First-principles data

We ran DFT (PBEsol) on Ga2AlN3 in I-4m2 (-2.25% (110) biaxial strain, out-of-plane dimension fixed) and found that its static k value is 9. When BaSiN2 in I-42d (+2.4% biaxial strain in the (110) plane, other dimensions held) is calculated with DFT (r2SCAN), the static k value is 32. We ran r2SCAN+D3(BJ)-ATM on 8H-SiC in P6_3mc (uniaxial strain ∥ [1-100]: +1.5%) and found that its static k value is 10. When unstrained SiC (α, P63mc) is measured, the static permittivity is 9.7 (static (0 Hz)). We ran DFT (PBEsol) on CaY2TiO6 in R3 (in the CaIn2TiO6 lattice) and found that its static k value is 17. When GeSiS2Se2 in C2 is calculated with DFT (PBEsol), the static k value is 9. When Rb4AuBr3 in Cmmm is calculated with DFT (PBEsol), the static k value is 6. We ran DFT (r2SCAN) on Si4Se5SO2 in C2 and found that its static k value is 7. We ran r2SCAN+D3(BJ)-ATM on K2PtS2 in Cmc2_1 and found that its static k value is 8.